Computed values

WC+SOC gives lead difluoride (Fm-3m) (+2.4% biaxial strain in the (001) plane, other dimensions held) (remark: doubtful) a conduction-band effective mass of 0.77 m_e.

DFT (PBEsol) predicts that 10H-SiC (P3m1) has a conduction-band effective mass of 0.48 m_e. Measurements on SiC (α, wurtzite, P63mc) find an electron mass of 0.6 m_e.

PBE+D3 predicts that BiSb3Se4Te2 (Pm) (-1.5% biaxial strain in the (001) plane) has a conduction-band effective mass of 0.12 m_e.

vdW-DF-cx predicts that magnesium zinc oxide (Mg3Zn2O5) (I4/mmm) (at 20 GPa) has a conduction-band effective mass of 0.35 m_e.

DFT (PBEsol) gives KBiO2 (R-3m) a conduction-band effective mass of 0.34 m_e.

BLYP gives Cs3ScCl6 (Fm-3m) (remark: doubtful) a conduction-band effective mass of 2.83 m_e.

DFT (PBEsol) gives lead hafnium titanium sulfide (Pb2HfTiS6) (Pmm2) (at 2 GPa) (remark: doubtful) a conduction-band effective mass of 0.43 m_e.

DFT (PBEsol) gives potassium lanthanum titanium oxide (KLaTi2O6) (P4/mmm) (on the lattice of KLaHf2O6) (remark: doubtful) a conduction-band effective mass of 0.68 m_e.

DFT (PBEsol) predicts that monoclinic GaAlO3 (C2/m) (+2.25% shear strain between [001] and [010]) has a conduction-band effective mass of 0.32 m_e.

r2SCAN meta-GGA predicts that a sheet of ZnGeCl6 (remark: doubtful) has a conduction-band effective mass of 2.75 m_e.

DFT (PBEsol) predicts that Mg2SnGeN4 (Pc) (-1% biaxial strain in the (001) plane) has a conduction-band effective mass of 0.20 m_e.

r2SCAN meta-GGA gives K4HF3 (P4/mmm) a conduction-band effective mass of 0.65 m_e.